DFT results

| Compound | System | Method | Remark | Result |
|---|---|---|---|---|
| an adlayer of SiF on Ru/Si-terminated CsCl-type RuSi(110) | 0.97 nm² cell | r²SCAN+rVV10//rev-vdW-DF2 | not checked against measurements | average formation energy per adsorbate at a coverage of 1.0 nm⁻², relative to gas-phase HF, SiH4 and H2 -1.87 eV; average formation energy per adsorbate at a coverage of 4.1 nm⁻², relative to gas-phase HF, SiH4 and H2 -1.85 eV; average formation energy per adsorbate at a coverage of 8.2 nm⁻², relative to gas-phase HF, SiH4 and H2 -1.77 eV |
| an adlayer of EtCp on Ru(10-15) | 1.69 nm² cell | rev-vdW-DF2 | not checked against measurements | E_form per adsorbate (mean, 0.6 nm⁻², reference states CH4(g), H2(g)) 4.36 eV; E_form per adsorbate (mean, 1.2 nm⁻², reference states CH4(g), H2(g)) 4.37 eV; E_form per adsorbate (mean, 1.8 nm⁻², reference states CH4(g), H2(g)) 4.42 eV; E_form per adsorbate (mean, 2.4 nm⁻², reference states CH4(g), H2(g)) 4.44 eV; E_form per adsorbate (mean, 3.0 nm⁻², reference states CH4(g), H2(g)) 4.95 eV; E_form per adsorbate (mean, 4.1 nm⁻², reference states CH4(g), H2(g)) 5.66 eV |